Calculated properties

PtCuAg2 (No. 99) by PBEsol+SOC (remark: doubtful: it includes the strain energy of another functional's geometry) → formation energy -0.01 eV per atom